Computed values

A (11-20)-oriented surface of trigonal In2AlP2As in P3m1 (thickness t = 8.3 Å) was studied in LDA (remark: doubtful: it includes the strain energy of another functional's geometry), where its surface energy equals 0.76 J/m². A (100)-oriented surface of tetragonal ordered Sn0.5Si0.5O2 in P-421m (thickness t = 4.5 Å) was studied in PBEsol (remark: doubtful: it includes the strain energy of another functional's geometry), where its surface energy equals 0.84 J/m². Within LDA, a (0001)-oriented surface of α-quartz SiO2 (thickness t = 7.3 Å) (remark: doubtful: it includes the strain energy of another functional's geometry) is found to have a surface energy of 2.54 J/m². When SiO2 (quartz, P3121) is measured, the mean surface energy is 0.78 J/m² (powder). The (010) surface of In2AsSb in Cm (11.4 Å film) was studied in PBE (remark: doubtful: it includes the strain energy of another functional's geometry), where its surface energy equals 0.25 J/m². The (0001) surface of delta-Al3Ni2 in P-3m1 (4.9 Å film) was studied in PBEsol, where its surface energy equals 1.81 J/m². Within LDA, a (11-20)-oriented surface of trigonal ordered HgS0.5Se0.5 in P3m1 (thickness t = 4.3 Å) (remark: doubtful: it includes the strain energy of another functional's geometry) is found to have a surface energy of 0.23 J/m². Within rigid-ion Morse (force field), a (010)-oriented surface of α-PbO2-type SnO2 (thickness t = 8.7 Å) is found to have a surface energy of 1.94 J/m². Within PBE, a (110)-oriented surface of tetragonal ScTaFeCo in P4mm (thickness t = 4.3 Å) is found to have a surface energy of 1.85 J/m². Within PBE, the (110) surface of Co2Cu in I4/mmm (9.0 Å film) is found to have a surface energy of 2.05 J/m². Within PBEsol, a (11-20)-oriented surface of trigonal GaAl2As3 in P3m1 (thickness t = 8.0 Å) is found to have a surface energy of 0.76 J/m². Within PET-MAD-S 1.6 (machine-learned potential), the (11-20) surface of PtZnSn2 in P-3m1 (4.4 Å film) is found to have a surface energy of 0.82 J/m². A (100)-oriented surface of anhydrite (CaSO4) in Cmcm (thickness t = 10.5 Å) was studied in LDA (remark: doubtful: it includes the strain energy of another functional's geometry), where its surface energy equals 0.40 J/m².